Simulation summary

β-Si3N4, Si antisite on the N site complexed with a missing N atom, charge -3, spin 1/2, on the N site with 3 Si at a mean 1.74 Å and the N site with 3 Si at a mean 1.74 Å, about C1 symmetry, nucleus: N with 3 Si at 1.71 to 1.86 Å, 1.86 Å from the atom with the most spin / DFT-HSE06 / isotropic ¹⁴N hfcc 51.8 MHz / ¹⁴N anisotropic hyperfine constant b (A∥ = a + 2b) 2.40 MHz / e²Qq/h (¹⁴N) -2.18 MHz / quadrupole asymmetry parameter 0.23 / net spin within the atom's Voronoi cell 0.072 electrons / integrated s spin density inside the atomic PAW sphere 0.016 electrons
wurtzite GaN (P63mc), Sb on N's site, charge +1, spin 1/2, about C1 symmetry, nucleus: N with 4 Ga at 1.91 to 1.98 Å, 3.26 Å from the atom with the most spin / DFT-HSE06 / isotropic ¹⁴N hfcc 11.1 MHz / ¹⁴N anisotropic hyperfine constant b (A∥ = a + 2b) 4.65 MHz / e²Qq/h (¹⁴N) 0.54 MHz / quadrupole asymmetry parameter 0.40 / net spin within the atom's Voronoi cell 0.088 electrons / integrated s spin density inside the atomic PAW sphere 0.005 electrons
sinoite (Si2N2O), O antisite on the N site complexed with a missing Si atom, charge -2, spin 1/2, about C1 symmetry, nucleus: N with 2 Si at 1.63 to 1.64 Å, 2.93 Å from the atom with the most spin / PBEsol on HSE06 geometries / isotropic ¹⁴N hfcc 22.8 MHz / ¹⁴N anisotropic hyperfine constant b (A∥ = a + 2b) 3.95 MHz / e²Qq/h (¹⁴N) -1.26 MHz / net spin within the atom's Voronoi cell 0.089 electrons
wurtzite AlN, interstitial N, charge -2, spin 1/2, about Cs symmetry, nucleus: N with 3 Al at 1.77 to 1.92 Å, part of the defect, 2.08 Å from the atom with the most spin / DFT-HSE06 (remark: this charge is never the stable one) / isotropic ¹⁴N hfcc 36.3 MHz / ¹⁴N anisotropic hyperfine constant b (A∥ = a + 2b) 19.4 MHz / e²Qq/h (¹⁴N) 3.67 MHz / quadrupole asymmetry parameter 0.16 / net spin within the atom's Voronoi cell 0.390 electrons / integrated s spin density inside the atomic PAW sphere 0.017 electrons